* Ag_3 on clean TiC(100), lowest in energy among the heaped or upright isomers: r2SCAN+rVV10 d_min(Ag-Ag) in the cluster 2.65 Å, minimum distance to surface C atoms 2.16 Å, total Bader charge of the cluster 0.13 e, ms of the cluster (Hirshfeld, net) 0.0 Bohr magnetons, metal–support adhesion energy of the whole cluster, with the free cluster held in its adsorbed shape (positive if bound) 4.00 eV
* H2O adsorbed on amorphous HfO2 with 6.7 F per nm², coverage 0.84 per nm², intact: r2SCAN+rVV10 (remark: one small patch, and a learned potential made the glass; the surface is metastable, as it has a lower form; a bond of the surface opens) deformation energy of the surface 0.32 eV, deformation energy of the adsorbate 0.03 eV, interaction energy between the deformed adsorbate and the deformed surface -1.71 eV, nonlocal dispersion contribution to the adsorption energy -0.10 eV, ΔZPE of adsorption 0.12 eV, highest harmonic vibrational frequency of the adsorbate 3797 cm^-1
* 4H-SiC in P6₃mc, #186, defect pair of aluminum incorporated on the silicon sublattice and a carbon-on-silicon antisite (AlSi–CSi), 4H polytype, -1 charge state, C1 symmetry: r2SCAN average C–C bond length over 3 bonds to the defect C 1.664 Å, total spin magnetic moment 0 Bohr magnetons
* amorphous In-Ga-Zn oxide (In:Ga:Zn = 2:2:1), O atom (bonded to 1 In, 1 Ga and 2 Zn; 3.90 Å from the defect) at interstitial H (charge -1; as H on metal; nearest metals Zn at 1.8 Å, In at 1.8 Å, Ga at 2.5 Å, Ga at 3.1 Å and In at 3.2 Å): r2SCAN (remark: not checked against measurements; a learned potential made the glass; usually not the lowest form at this charge; without the cell's charged background, about 0.2 eV higher per unit of positive charge; with the core hole its sign may differ) initial-state contribution to the O 1s binding energy shift from the average over O atoms in the defect-free film -0.12 eV, initial-state O 1s core-level shift (CLS) from the same atom's binding energy in the pristine structure -0.21 eV
* gaseous GaMe(NMe2)2⁺, doublet, cation of: bis(dimethylamido)(methyl)gallium: ωB97X-D3(BJ) zero-point energy 5.451 eV
* amorphous Al₂O₃ with 7.2 OH/nm², inhibitor layer of acetic acid (bound by AcOH + OH* → C2H3O2* + H2O), A = 1.11 nm² per cell: HSE06-D3(BJ)//r2SCAN+rVV10 (remark: r2SCAN+rVV10 missed its lab check on layers' densities and losses; one patch of a glass that a learned potential made; the full layer is unfavourable at 200 °C and 100 Pa; the slab has a lower form) reaction energy per additional molecule on increasing the coverage from 4.5 to 5.4 nm⁻² 0.15 eV, reaction energy per additional molecule on increasing the coverage from 5.4 to 6.3 nm⁻² 0.46 eV
* GaInZnO₄ in R3m, #160, arsenic incorporated on the zinc sublattice (AsZn), ordered structure, charge state +3, phonon-carrier scattering neglected, defect concentration 1×10²⁰ cm⁻³, directionally averaged: r2SCAN + T-matrix and Boltzmann transport (remark: this method missed its lab check on dopants that give free carriers; the real, disordered material conducts heat much less well) lattice thermal conductivity at 300 K with defect scattering from the mass difference only 24.6 W m⁻¹ K⁻¹
* interstitial N₂ in a-InGaZnO with In:Ga:Zn = 1:2:1, void-adjacent site where it sits as molecular N₂ in charge state 0, one N bonded to Zn at 2.36 Å and the other to no metal, EF at the CBM, relative to N₂ gas: HSE06 (relaxed in HSE06) (remark: a learned potential made the glass; not checked against measurements; without dispersion; one site in one model; includes a lasting rearrangement of the glass) energy required to form the defect in charge state 0 1.38 eV